DFT results

Compound, Space group, System, Functional, Remark, Result
m-HfO2, -, "nitrogen–niobium complex (N(O)–Nb(Hf)), charge -1, spin 1/2, on the O site with 4 Hf at a mean 2.20 Å, about C1 symmetry, nucleus: Hf with 6 O at 2.06 to 2.25 Å and 1 N at 2.12 Å, 3.34 Å from the atom with the most spin, mean of 2 alike", PBEsol on HSE06 geometries, -, spin density integrated over the atom's Voronoi cell 0.012 electrons
Si, -, "gold at a substitutional site next to interstitial vanadium, charge -1, spin 3/2, about C3v symmetry, nucleus: Si with 4 Si at 2.34 to 2.36 Å, 5.97 Å from the atom with the most spin, mean of 3 alike", r²SCAN on HSE06 geometries, sensitive to the k-mesh, spin density integrated over the atom's Voronoi cell 0.013 electrons
4H-SiC, "P63mc, no. 186", "interstitial molybdenum (Mo(i)), 4H polytype, charge +1, spin 1/2, about C3v symmetry, nucleus: Si with 4 C at 1.78 to 2.06 Å and 1 Mo at 2.19 Å, 2.19 Å from the atom with the most spin, mean of 3 alike", HSE06, -, spin density integrated over the atom's Voronoi cell 0.016 electrons; local s-channel spin population (PAW-sphere projection) -0.001 electrons; p-orbital spin population in the atom's PAW sphere 0.001 electrons; d contribution to the site's PAW-sphere spin magnetisation 0.004 electrons
baddeleyite (ZrO2), -, "niobium–fluorine complex (Nb(Zr)–F(i)), charge +1, spin 1/2, about C1 symmetry, nucleus: Nb with 7 O at 1.91 to 2.33 Å, part of the defect, 3.91 Å from the atom with the most spin", r²SCAN on HSE06 geometries, "a lower, rearranged state exists", spin density integrated over the atom's Voronoi cell 0.000 electrons
GaP, -, "titanium incorporated on the gallium sublattice (Ti(Ga)), charge -1, spin 1, about Td symmetry, nucleus: Ga with 4 P at 2.35 to 2.36 Å, 7.72 Å from the atom with the most spin, mean of 12 alike", HSE06, -, spin density integrated over the atom's Voronoi cell 0.001 electrons
MgO, Fm-3m, "Pd on Mg's site, charge -1, spin 1/2, about D4h symmetry, nucleus: Pd with 6 O at 2.24 to 2.38 Å, part of the defect and with the most spin", HSE06, -, spin density integrated over the atom's Voronoi cell 0.781 electrons; local s-channel spin population (PAW-sphere projection) -0.001 electrons; p-orbital spin population in the atom's PAW sphere -0.002 electrons; d contribution to the site's PAW-sphere spin magnetisation 0.777 electrons
HfSiO4, I41/amd, "P on Si's site next to Y on Hf's site, charge -1, spin 1/2, about C1 symmetry, nucleus: P with 4 O at 1.58 to 1.68 Å, part of the defect and with the most spin", r²SCAN on HSE06 geometries, this charge is never the stable one, spin density integrated over the atom's Voronoi cell 0.483 electrons
bixbyite Y2O3, -, "copper incorporated on the yttrium sublattice (Cu(Y)), charge +1, spin 1/2, on the Y site with 6 O at a mean 2.28 Å, about C1 symmetry, nucleus: Cu with 4 O at 1.86 to 1.91 Å, part of the defect, 3.23 Å from the atom with the most spin", DD-PBE0 on HSE06 geometries, -, spin density integrated over the atom's Voronoi cell -0.004 electrons